DFT results

DD-PBE0 on HSE06 geometries run on cubic diamond (C), F_C, charge -2, spin 1/2, about Cs symmetry, nucleus: C with 3 C at 1.46 to 1.48 Å, with the most spin finished: carbon-13 contact hyperfine coupling = 154 MHz, anisotropic ¹³C HFC A_aniso (A∥ = A_iso + 2A_aniso) = 65.2 MHz, integrated spin magnetization in the atom's Voronoi volume = 0.542 electrons
hybrid DFT (HSE06) run on 4H-SiC (P63mc, No. 186), In_Si, 4H polytype, charge 0, spin 1/2, on the hexagonal site of Si, about C1 symmetry, nucleus: C with 4 Si at 1.89 to 1.90 Å, 2.89 Å from the atom with the most spin finished: carbon-13 contact hyperfine coupling = 11.1 MHz, anisotropic ¹³C HFC A_aniso (A∥ = A_iso + 2A_aniso) = 11.5 MHz, integrated spin magnetization in the atom's Voronoi volume = 0.101 electrons, atomic s spin population ρs (PAW sphere) = 0.004 electrons, site-projected net spin of p character (PAW sphere) = 0.063 electrons
r2SCAN on HSE06 geometries run on low quartz (SiO2), B_Si–C_O pair, charge 0, spin 1/2, about C1 symmetry, nucleus: C with 1 O at 1.38 Å, 1 B at 1.55 Å and 1 Si at 1.85 Å, part of the defect and with the most spin (remark: in a test radical the isotropic part was over 25% off the all-electron value) finished: carbon-13 contact hyperfine coupling = 133 MHz, anisotropic ¹³C HFC A_aniso (A∥ = A_iso + 2A_aniso) = 75.2 MHz